Computed values

Task: estimate the HSE06 hybrid DFT result for CaF₆Rb₂Zn in Fm-3m, no. 225.
Answer: computed smallest direct gap 8.292 eV

Task: estimate the HSE06 hybrid DFT result for HfMgO₆Y₂ in R-3, no. 148 (using the MgLa₂HfO₆ cell parameters).
Answer: computed smallest direct gap 5.746 eV

Q: What does HSE06+D3 give for germyl chloride in Cmc2₁, no. 36 (at a pressure of 4 GPa)?
A: The computed smallest direct gap is 6.044 eV.

Q: What does r2SCAN50 give for monoclinic indium(II) selenide ([010], [100] shear strain component = +1.12%)?
A: The computed smallest direct gap is 4.101 eV.
In the lab, unstrained InSe (rhombohedral, R3m) shows a smallest direct gap of 1.35 eV.

Q: What does SCAN+rVV10 give for CdPb3S4 in R3m (at 0.5 GPa)?
A: The computed smallest direct gap is 1.453 eV.

Task: estimate the r2SCAN meta-GGA result for KO₂Rh in P6₃/mmc, no. 194.
Answer: computed smallest direct gap 2.006 eV

Task: estimate the HSE06 hybrid DFT result for Al₂As₄Ga₃P in R3m, no. 160 (using the In₃Al₂PAs₄ cell parameters).
Answer: computed smallest direct gap 0.883 eV

Q: What does N12 give for Cl₂K₄O in I4/mmm, no. 139?
A: The computed smallest direct gap is 1.264 eV.

Task: estimate the GW (G0W0@r2SCAN) result for Cd₃S₂Te₄Zn₃ in Cm, no. 8.
Answer: computed smallest direct gap 1.195 eV

Task: estimate the HISS result for O₆PbRaSe in P312, no. 149.
Answer: computed smallest direct gap 3.742 eV

Task: estimate the HSE06 hybrid DFT result for tetragonal scheelite BiVO4 in I41/a (+3% biaxial strain in the (110) plane, other dimensions held).
Answer: computed smallest direct gap 3.479 eV

Task: estimate the LAK result for PtS in P42/mmc (+0.75% shear strain between [110] and [001]).
Answer: computed smallest direct gap 0.914 eV
In experiments on unstrained PtS (P42/mmc), the band gap is 0.64 eV (thermal gap).

Q: What does DFT (PBEsol) give for c-boron monoarsenide (+1% biaxial strain parallel to (110))?
A: The computed smallest direct gap is 3.035 eV.
Experiment gives unstrained BAs (F-43m) a smallest direct gap of 4.12 eV (298 K, ellipsometry).

Task: estimate the r2SCAN meta-GGA result for strontium metasilicate in P2₁2₁2₁, no. 19.
Answer: computed smallest direct gap 5.566 eV

Q: What does B1WC give for O₈Si₂TaY in I-4m2, no. 119?
A: The computed smallest direct gap is 5.056 eV.

Q: What does DSH give for Na₂S₄SiZn in I-4, no. 82?
A: The computed smallest direct gap is 5.351 eV.